Simulation summary

## amorphous SiBCN containing 8 atomic percent hydrogen (modeled as Si₂₈B₂₄N₅₄C₈H₁₀), reaction B-N + HBr → B-Br + H-N of one molecule with one B-N bond, at one 1.44 Å bond picked as typical, with the attacked B bonded to 2 N and 1 C, and the leaving N to 2 B and 1 Si at angles of 98° and 129° to the bond, in the product
r2SCAN+rVV10 results
remark: the glass is a bond-switching model; the attacked bond doesn't fully break
Bader charge of the attacked B: 2.04 e
Bader charge of the leaving N: -1.97 e
Bader charge of the molecule's Br: -0.58 e
Bader charge of the transferred H: 0.42 e